{"formula": "hexagonal Co", "sg": "P63/mmc, hexagonal", "case": "Ag at an Co lattice site, (0001)⟨11-20⟩ edge dislocation,, b = 1/3⟨11-20⟩, line direction ⟨1-100⟩, slip plane (0001), one defect per 8.7 Å of dislocation line", "xc": "r2SCAN on RPBE geometries", "remark": "this method missed its lab check in other metals; this method wrongly puts fcc cobalt below hcp", "binding energy to the dislocation (positive = attractive) [eV]": 0.35}
{"formula": "2H-WS2 (P63/mmc) with Ta on 3.12% of the W sites (5.7×10²⁰ cm⁻³)", "case": "bulk layered crystal, periodic array of neutral dopants, at the undoped r2SCAN+rVV10 lattice, no spin-orbit coupling", "xc": "HSE06 on r2SCAN+rVV10 geometries", "remark": "not checked against measurements", "energy of the conduction valley at 0.25 of the way from K to H relative to the band edge (undoped host) [eV]": 0.119, "change on doping in the energy of the conduction valley at 0.25 of the way from K to H relative to the band edge [eV]": 0.014}
{"formula": "the gas-phase dissociative ionization e⁻ + Mo(NtBu)(OH)2 → Mo(OH)2⁺ + NtBu + 2 e⁻", "xc": "B2GP-PLYP-D3(BJ)//ωB97X-D3(BJ)", "remark": "not checked against measurements; a ground state's spin is unsure", "thermochemical threshold at 0 K [eV]": 12.21}
{"formula": "pair of bare Mo(110) and, as its reference, amorphous SiO2 with 4.1 OH/nm²", "case": "initial uptake of MoO2Br2 after the inhibitor bis(dimethylamino)dimethylsilane (100 Pa; a layer with a one-molecule gap in each cell wherever it stays), precursor partial pressure 10 Pa", "xc": "transition-state theory on rev-vdW-DF2//r2SCAN+rVV10 (no better than guessing on published processes)", "remark": "this method missed its lab check on sticking probabilities; first steps on ideal surfaces, not a film's selectivity; one patch of a glass that a learned potential made; the slab has a lower form; this approach missed its lab check on selectivity; uptake on Mo(110) is rough", "orders of magnitude by which uptake on Mo(110) is faster than on SiO2 at 250 °C": 6.5}
{"formula": "4H-SiC", "sg": "P63mc", "case": "Ni on C's site, 4H polytype, quasi-cubic (k) C site, neutral, 1e20 defects/cm³, averaged over directions", "xc": "PBEsol (partly with r2SCAN force constants) + T-matrix and Boltzmann transport", "remark": "the same calculation in r2SCAN missed its lab check; from a small supercell, whose images affect the defect strongly", "relative reduction in κ_ph (300 K) [%]": 74, "extra thermal resistivity at T = 300 K [m K/kW]": 6.5}
{"formula": "V_O in amorphous In-Ga-O (In:Ga = 3:1 at. ratio)", "xc": "HSE06", "remark": "a learned potential made the glass; not checked against measurements; the RPA puts such levels lower in energy; some of its traps are shallow in r2SCAN, and may ionise in a larger cell", "σ[ε(+2/0)] over samples, each charge at its lowest-energy site [eV]": 0.12}
{"formula": "BCl3 adsorbate on non-crystalline HfO2 with an areal density of 6.7 OH groups per nm²", "case": "coverage 0.84 × 10¹⁴ cm⁻², molecular state", "xc": "RPBE-D3//r2SCAN+rVV10", "remark": "not checked against measurements; one small patch, and a learned potential made the glass; a bond of the surface opens", "energy of adsorption, negative when adsorption is favorable [eV]": -1.75}
{"formula": "the gas-phase reaction SnH3Ph → SnH3 + Ph", "xc": "ωB97M-V//PBE0-D3(BJ)", "remark": "not checked against measurements", "bond dissociation enthalpy (BDE) at 298 K [kJ mol⁻¹]": 323.5, "reaction Gibbs free energy at 298 K and 1 bar [kJ mol⁻¹]": 279, "reaction Gibbs free energy at 500 K and 1 bar [kJ mol⁻¹]": 248, "reaction Gibbs free energy at 700 K and 1 bar [kJ mol⁻¹]": 218}
{"formula": "β-Si3N4", "sg": "P63/m", "case": "Mn on Si's site, charge -2, spin 5/2, about Cs symmetry, nucleus: N with 3 Si at 1.73 to 1.76 Å, 3.05 Å from the atom with the most spin", "xc": "r2SCAN on HSE06 geometries", "remark": "in a test radical the isotropic part was over 25% off the all-electron value", "¹⁴N isotropic hyperfine coupling constant [MHz]": 0.86, "axial part b of the ¹⁴N hyperfine interaction (A∥ = a_iso + 2b) [MHz]": 0.33}
{"formula": "reaction Ti(CH3CH(CH3)O)N* + H* → TiN* + CH3CH(CH3)OH* on N/Ti-terminated TiN(100)", "xc": "RPBE//rev-vdW-DF2", "remark": "the saddle is only one stage's, and another may be higher; DFT didn't follow the whole path", "E_a relative to separately adsorbed reactants [eV]": 1.60}
{"formula": "tetragonal KNb4O5F", "sg": "P4/mmm, tetragonal", "case": "r2SCAN-optimized geometry", "xc": "HSE06", "⟨v_F⟩ [×10⁵ m/s]": 6.11}
{"formula": "lone aluminum atom on a free-standing one-layer 1T-HfS2 membrane with two S vacancies, one in each face and as near each other as possible", "xc": "HSE06+rVV10 on r2SCAN+rVV10 geometries", "remark": "not checked against measurements", "through-plane migration barrier across the sheet from the landing site [eV]": 0.73}
{"formula": "gas-phase dissociative ionization e⁻ + MoCl4(NEt2) → MoCl4⁺ + NEt2 + 2 e⁻", "xc": "r2SCAN-D4//ωB97X-D3(BJ)", "remark": "not checked against measurements", "thermochemical threshold at 0 K [eV]": 10.42}
{"formula": "CH3C(CH2)NH2* → CH2C(CH2)NH2* + H* on the Al-terminated θ-CuAl2(001) surface", "xc": "r2SCAN+rVV10//rev-vdW-DF2", "remark": "not checked against measurements", "Δ_rE for separately adsorbed species [eV]": 0.88}
{"formula": "gaseous IrO2I", "case": "name: iododioxoiridium", "xc": "ωB97M-V//ωB97X-D3(BJ)", "multiplicity of the electronic ground state": 1}
{"formula": "SrCd", "sg": "Pm-3m", "case": "r2SCAN structure", "xc": "r2SCAN + Boltzmann transport with a constant relaxation time", "remark": "this method missed its lab check on Hall coefficients for a constant mean free path", "ordinary Hall effect (OHE) coefficient at 295 K (weak field, negative for electrons) [×10⁻¹⁰ m³/C]": 0.409}